First-principles data

compound  symmetry  theory  remark  result  expt.
KHgAs  P63/mmc  the RPA on formation and cohesion (on PBEsol's orbitals)  from grey As  RPA formation energy -0.39 eV atom⁻¹  -
LaNiSi2  Cmcm, No. 63  the RPA on formation and cohesion (on PBEsol's orbitals)  -  RPA formation energy -0.79 eV atom⁻¹  -
RbSnAs  P6_3mc, No. 186  the RPA on formation and cohesion (on PBEsol's orbitals)  from white Sn  RPA formation energy -0.46 eV atom⁻¹  -
LaGa2Al2  I4/mmm, No. 139  the RPA on formation and cohesion (on PBEsol's orbitals)  -  RPA formation energy -0.52 eV atom⁻¹  -
ScHTe  P-6m2, No. 187  the RPA on formation and cohesion (on PBE's orbitals)  -  RPA formation energy -1.03 eV atom⁻¹; cohesive energy in the random-phase approximation 3.75 eV atom⁻¹  -
CsK2P  Fm-3m, No. 225  the RPA on formation and cohesion (on PBE's orbitals)  -  RPA formation energy -0.29 eV atom⁻¹; cohesive energy in the random-phase approximation 1.72 eV atom⁻¹  -
Ni2Al  Cmmm, No. 65  the RPA on formation and cohesion (on PBEsol's orbitals)  -  RPA formation energy -0.45 eV atom⁻¹  -
FeB-type YNi  -  the RPA on formation and cohesion (on PBEsol's orbitals)  -  RPA formation energy -0.37 eV atom⁻¹  -
LaZn2Ga2  I4/mmm  the RPA on formation and cohesion (on PBEsol's orbitals)  -  RPA formation energy -0.56 eV atom⁻¹  -
Na4ScO2F3  R-3m, No. 166  the RPA on formation and cohesion (on PBEsol's orbitals)  -  RPA formation energy -2.99 eV atom⁻¹; cohesive energy in the random-phase approximation 4.42 eV atom⁻¹  -
TiAl2  I41/amd  the RPA on formation and cohesion (on PBEsol's orbitals)  from hcp Ti  RPA formation energy -0.43 eV atom⁻¹  -
Zr2Mo3Ir  P6_3/mmc, No. 194  the RPA on formation and cohesion (on PBEsol's orbitals)  from hcp Zr  RPA formation energy -0.35 eV atom⁻¹  -
Ba2Sb  I4/mmm, No. 139  the RPA on formation and cohesion (on PBEsol's orbitals)  -  RPA formation energy -1.02 eV atom⁻¹; cohesive energy in the random-phase approximation 3.09 eV atom⁻¹  -
Ni3Sn  P6_3/mmc, No. 194  the RPA on formation and cohesion (on PBEsol's orbitals)  from white Sn  RPA formation energy -0.21 eV atom⁻¹  formation enthalpy -93.8 kJ/mol (LT, 298 K)
Ruddlesden-Popper Sr2TiO4  I4/mmm  the RPA on formation and cohesion (on PBEsol's orbitals)  from hcp Ti  RPA formation energy -3.28 eV atom⁻¹  formation enthalpy -2287.4 kJ/mol (298 K)
rock-salt TiN  Fm-3m, No. 225  the RPA on formation and cohesion (on PBEsol's orbitals)  from hcp Ti  RPA formation energy -1.73 eV atom⁻¹  formation enthalpy -80 kcal/mol (298 K)
ScBeSi  P-6m2, No. 187  the RPA on formation and cohesion (on PBEsol's orbitals)  -  RPA formation energy -0.60 eV atom⁻¹; cohesive energy in the random-phase approximation 4.32 eV atom⁻¹  -
LiMg2Tl  Fm-3m  the RPA on formation and cohesion (on PBEsol's orbitals)  -  RPA formation energy -0.12 eV atom⁻¹; cohesive energy in the random-phase approximation 1.71 eV atom⁻¹  -
Pd6Si2B  P-62m  the RPA on formation and cohesion (on PBEsol's orbitals)  -  RPA formation energy -0.51 eV atom⁻¹; cohesive energy in the random-phase approximation 4.44 eV atom⁻¹  -
YSi  Pnma, No. 62  the RPA on formation and cohesion (on PBEsol's orbitals)  -  RPA formation energy -0.89 eV atom⁻¹; cohesive energy in the random-phase approximation 5.08 eV atom⁻¹  YSi (Cmcm): formation enthalpy -135 kJ/mol (298 K)
Pd2As  Fm-3m, No. 225  the RPA on formation and cohesion (on PBEsol's orbitals)  from grey As  RPA formation energy -0.30 eV atom⁻¹  -
RbPb2Br5  I4/mcm  the RPA on formation and cohesion (on PBEsol's orbitals)  -  RPA formation energy -1.30 eV atom⁻¹; cohesive energy in the random-phase approximation 2.73 eV atom⁻¹  -
alpha-ZrSi  Pnma, No. 62  the RPA on formation and cohesion (on PBEsol's orbitals)  from hcp Zr  RPA formation energy -0.95 eV atom⁻¹  formation enthalpy -37 kcal/mol (FeB type, 298 K)
SbTeCl  P3m1  the RPA on formation and cohesion (on PBE's orbitals)  -  RPA formation energy -0.46 eV atom⁻¹; cohesive energy in the random-phase approximation 2.45 eV atom⁻¹  -